DFT results

[MACE-MPA-0+D3(BJ) (machine-learned potential)] cuprite-type Ag2O, -0.8% (110) biaxial strain: elastic strain energy = -0.007 meV per atom, half-trace of the in-plane stress tensor (compression negative) = 0.004 GPa
[PBEsol] RuIr (P-6m2, No. 187), -1.2% (0001) biaxial strain (remark: doubtful): elastic strain energy = 8.905 meV per atom
[LDA] SnGeO4 (Cmmm), +2% biaxial strain in the (001) plane, other dimensions held: elastic strain energy = 11.24 meV per atom, half-trace of the in-plane stress tensor (compression negative) = 8.084 GPa
[PBE] ZrGeO4 (I-4m2, No. 119), +4.5% (110) biaxial strain: elastic strain energy = 31.36 meV per atom, half-trace of the in-plane stress tensor (compression negative) = 8.412 GPa
[MACE-MPA-0 (machine-learned potential)] Ta3Nb3V2N8 (P3m1, No. 156), under uniaxial strain of -2% in the [11-20] direction: elastic strain energy = 5.988 meV per atom, uniaxial stress (+ tensile, − compressive) = -9.279 GPa
[SevenNet-l3i5 (machine-learned potential)] HfZrTi2N4 (Pmmm, No. 47), +2.4% (100) biaxial strain: elastic strain energy = 18.44 meV per atom, half-trace of the in-plane stress tensor (compression negative) = 11.00 GPa
[PET-OMat-S+D3(BJ) (machine-learned potential)] WMoS3Te (P3m1), +1.5% biaxial strain in the (0001) plane: elastic strain energy = 6.377 meV per atom, half-trace of the in-plane stress tensor (compression negative) = 3.509 GPa
[r2SCAN] V2HfTa2C5 (Immm, No. 71), -1.6% (010) biaxial strain: elastic strain energy = 12.99 meV per atom, half-trace of the in-plane stress tensor (compression negative) = -12.88 GPa
[PBEsol] In4SbAs3 (P3m1, No. 156), +1.6% (0001) biaxial strain: elastic strain energy = 4.601 meV per atom, half-trace of the in-plane stress tensor (compression negative) = 1.546 GPa
[PBE] beta-SnS (Cmcm), -1% biaxial strain in the (100) plane: elastic strain energy = 1.130 meV per atom, half-trace of the in-plane stress tensor (compression negative) = -0.554 GPa
[GFN1-xTB (tight binding)] WS2, 2D form, uniaxial Δa/a_0 = +1% at fixed transverse dimensions, with a the shortest lattice vector: elastic strain energy = 1.052 meV per atom, 2D uniaxial stress σ (positive in tension) = 1.119 N/m
[PET-OMat-S (machine-learned potential)] Ga2TeSe (R-3m, No. 166), -1% (11-20) biaxial strain: elastic strain energy = 0.968 meV per atom, half-trace of the in-plane stress tensor (compression negative) = -0.662 GPa
[MACE-MPA-0+D3(BJ) (machine-learned potential)] Mg3CdZn4O8 (Pm, No. 6), (001) biaxial strain, ε_∥ = +3%, ε_⊥ = 0: elastic strain energy = 18.00 meV per atom, half-trace of the in-plane stress tensor (compression negative) = 7.107 GPa
[PET-MAD-S 1.6 (machine-learned potential)] Ca3SiGe5 (R3, No. 146), -0.8% (0001) biaxial strain: elastic strain energy = 1.195 meV per atom, half-trace of the in-plane stress tensor (compression negative) = -1.069 GPa
[rev-vdW-DF2] Pt3SeS5 (P3m1), -1.5% biaxial strain in the (0001) plane: elastic strain energy = 5.094 meV per atom, half-trace of the in-plane stress tensor (compression negative) = -2.925 GPa
[PBEsol] rutile TiO2, under uniaxial strain of +2% in the [001] direction: elastic strain energy = 4.772 meV per atom, uniaxial stress (+ tensile, − compressive) = 7.306 GPa